{"formula": "YPdAuAg", "sg": "I-4m2", "case": "(100) surface, 4.2 Å film", "xc": "SevenNet-0 (machine-learned potential)", "surface energy [J m⁻²]": 0.90}
{"formula": "InAl4P4As", "sg": "Imm2", "case": "(100) surface, 7.9 Å film", "xc": "r²SCAN", "surface energy [J m⁻²]": 0.90}